DFT results

| formula | space group | theory | result |
|---|---|---|---|
| SrNiSi3 | I4mm | PBEsol+DMFT | largest lasting moment of a d shell in the paramagnet 0.027 μB; largest instantaneous moment of a d shell 0.958 μB; mass enhancement of the quasiparticles 1.049 |
| SrCo4O8 | R-3m | PBEsol+DMFT | largest lasting moment of a d shell in the paramagnet 0.646 μB; largest instantaneous moment of a d shell 1.412 μB |